First-principles data

Q: What does GW (G0W0@r²SCAN) give for Ca₃InGeI₅ in P3m1, No. 156 (start: r²SCAN)?
A: The calculated VBM–CBM gap is 1.43 eV.